First-principles data

1. TaNi2B4 in Immm: HSE06 average DOS within approximately ±0.2 eV of the Fermi level 0.251 states/eV per atom
2. V2LaSi2C in P4/mmm: vdW-DF3-opt1 average DOS within approximately ±0.2 eV of the Fermi level 0.611 states/eV per atom
3. LaB4C4 in P-6m2, -1.2% equibiaxial strain in (0001): PBEsol average DOS within approximately ±0.2 eV of the Fermi level 0.373 states/eV per atom, strain energy 6.757 meV per atom, average in-plane stress (tensile positive) -6.952 GPa
4. Fe2Co4Si3Ge in Pmm2, -2% uniaxial strain along [001]: PBEsol average DOS within approximately ±0.2 eV of the Fermi level 0.765 states/eV per atom, spin polarization P close to the Fermi level -29.25 %, maximum spin magnetic moment on a single atom 1.955 μB, strain energy 4.753 meV per atom, axial stress under uniaxial loading (tensile positive) -6.166 GPa
5. ZnHg2PbSe4 in Pm: PBEsol average DOS within approximately ±0.2 eV of the Fermi level 0.088 states/eV per atom
6. Al3Co2Mo in P4/mmm: r²SCAN average DOS within approximately ±0.2 eV of the Fermi level 0.588 states/eV per atom, G_VRH 75.82 GPa, isotropic Young's modulus in the Voigt–Reuss–Hill (VRH) scheme 200.7 GPa, C11 337.1 GPa, C12 88.59 GPa, C13 175.8 GPa
7. AlV2B2 in Cmmm, using the Mn2AlB2 cell parameters: r²SCAN average DOS within approximately ±0.2 eV of the Fermi level 0.581 states/eV per atom, spin polarization P close to the Fermi level -1.97 %, maximum spin magnetic moment on a single atom 0.509 μB
8. AuAgCu8 in P2/m: PBEsol average DOS within approximately ±0.2 eV of the Fermi level 0.286 states/eV per atom
9. ordered AlSb0.8As0.2 in R-3m: HSE12s average DOS within approximately ±0.2 eV of the Fermi level 0.378 states/eV per atom
10. Y2RuZnC in P4/mmm, -1% biaxial strain in the (100) plane: PBEsol average DOS within approximately ±0.2 eV of the Fermi level 0.316 states/eV per atom, strain energy 4.241 meV per atom, average in-plane stress (tensile positive) -3.744 GPa
11. Hf4Co2Cu in R-3m: optB88-vdW average DOS within approximately ±0.2 eV of the Fermi level 1.031 states/eV per atom
12. Pt5Co3 in Pmm2: r²SCAN average DOS within approximately ±0.2 eV of the Fermi level 0.872 states/eV per atom, spin polarization P close to the Fermi level -48.08 %, maximum spin magnetic moment on a single atom 2.165 μB
13. WRu5Al4 in P4/mmm, at 5 GPa: LDA average DOS within approximately ±0.2 eV of the Fermi level 0.724 states/eV per atom
14. Al4NiCoIr2 in P4mm: AM05 average DOS within approximately ±0.2 eV of the Fermi level 0.383 states/eV per atom, spin polarization P close to the Fermi level 13.62 %, maximum spin magnetic moment on a single atom 0.441 μB
15. lead in I4/mmm: MN15-L average DOS within approximately ±0.2 eV of the Fermi level 0.528 states/eV per atom, mean Fermi speed 14.29 10⁵ m/s
16. Sn4GaMg3 in Pmmm: LDA average DOS within approximately ±0.2 eV of the Fermi level 0.434 states/eV per atom